Computed values

At the LAK on r2SCAN geometries level, a Ga atom (neighbours O at 1.82, 1.82, 1.84 and 1.92 Å; nearest metal In at 3.01 Å; 5.07 Å from the defect) at an O vacancy holding one H (charge 0; as H on metal; the missing O was bonded to 2 In and 2 Zn; nearest metals Zn at 1.9 Å, In at 2.0 Å, In at 2.5 Å, Zn at 2.8 Å and In at 3.5 Å) in InGaZnO<sub>4</sub> (amorphous, quench rate = 270 K/ps) (remark: not checked against measurements; a learned potential made the glass; the isotropic part lacks core polarization; this form is never the stable one in HSE06) shows an isotropic hyperfine parameter for ⁶⁹Ga of 27.4 MHz, a smallest-magnitude principal value of the ⁶⁹Ga hyperfine tensor of 25.6 MHz, an intermediate-magnitude ⁶⁹Ga A-tensor principal component of 26.1 MHz and a largest-magnitude principal value of the ⁶⁹Ga hyperfine tensor of 30.4 MHz.